First-principles data

At the transition-state theory on rev-vdW-DF2//r²SCAN+rVV10 level, the reaction RuCpEt(CO)2 → C9H9O2Ru* + H* (by C-H scission; RuCpEt(CO)2 = dicarbonyl(cyclopentadienyl)(ethyl)ruthenium) at a full inhibitor layer of acetylacetone (enol) (bound by Hacac → C5H7O2* + ½ H2; 2.5 per nm²), less one molecule per cell, on clean (0001) facet of Ru (1.57 nm² surface unit cell, gas-phase pressure of 10 Pa) (remark: not checked against measurements; with estimated vibrations) shows an Arrhenius activation energy for reaction from the adsorbed state (250 °C) of 0.21 eV, a common logarithm of the forward reaction rate coefficient (per second, from the adsorbed state) at 250 °C of 9.0, a log kb (base 10, backward reaction, s⁻¹) at 250 °C of 8.0 and a log10 of the reactive sticking probability at 250 °C of -2.8.

At the transition-state theory on rev-vdW-DF2//r²SCAN+rVV10 level, the reaction MoCl5 → MoCl4* + Cl* at a full inhibitor layer of p-toluidine (bound by toluidine → C7H8N* + ½ H2; 2.0 per nm²), less one molecule per cell, on clean (110) facet of W (1.48 nm² surface unit cell, gas-phase pressure of 10 Pa) (remark: not checked against measurements; from a constrained structure, not a true saddle; with estimated vibrations) shows an Arrhenius activation energy for reaction from the adsorbed state (400 °C) of 0.20 eV, a common logarithm of the forward reaction rate coefficient (per second, from the adsorbed state) at 400 °C of 11.7 and a log₁₀ of the forward reaction rate per surface site (s⁻¹) at 400 °C, back reaction ignored of 4.1.

According to transition-state theory on optB88-vdW//r²SCAN+rVV10, the reaction Mo(CO)6 → Mo(CO)5* + CO* at a full inhibitor layer of (dimethylamino)trimethylsilane (bound by SiMe3(NMe2) → SiC5H14N* + ½ H2; 2.0 per nm²) on clean (110) facet of Mo (1.54 nm² surface unit cell, gas-phase pressure of 10 Pa) (remark: not checked against measurements; from a constrained structure, not a true saddle; its electronic state is in doubt; the inhibitors move aside, over an unknown barrier; the rate leaves out the wait in a deeper state, so may be far too fast; the top may be a constrained point on the way into the layer; with estimated vibrations) has an Arrhenius activation energy for reaction from the adsorbed state (250 °C) of 0.74 eV and a common logarithm of the forward reaction rate coefficient (per second, from the adsorbed state) at 250 °C of 3.7.

At the transition-state theory on ωB97M-V//r²SCAN+rVV10 level, the reaction [C3H7O]* + HfCp(NMe2)3 → NMe2* + [C3H7O]Hf(C5H5)(NMe2)2 (HfCp(NMe2)3 = (cyclopentadienyl)tris(dimethylamido)hafnium) at a full inhibitor layer of isopropanol (bound by iPrOH + OH* → C3H7O* + H2O; 5.0 per nm²), less one molecule per cell, on amorphous HfO2 with 6.7 OH per nm² (1.19 nm² cell, gas at 10 Pa) (remark: not checked against measurements; from a constrained structure, not a true saddle; one patch of a glass that a learned potential made; with estimated vibrations) shows an Arrhenius activation energy for reaction from the adsorbed state (250 °C) of 3.81 eV, a common logarithm of the forward reaction rate coefficient (per second, from the adsorbed state) at 250 °C of -28.6 and a log10 of the reactive sticking probability at 250 °C of -41.1.